First-principles data

r²SCAN+D3(BJ) run on Sn3PtS8 [R-3m], nanosheet, 2L finished: cleaving energy = 0.31 J m-2
r²SCAN+rVV10 run on Hf5S8Se2 [C2/m], nanosheet, 2L finished: cleaving energy = 0.32 J m-2
r²SCAN+D3(BJ) run on ScInS3 [P21/m], sheet, 2 layers finished: cleaving energy = 0.31 J m-2
r²SCAN+D3(BJ) run on Bi2Sb4Se3Te6 [Cm], nanosheet, 2L finished: cleaving energy = 0.32 J m-2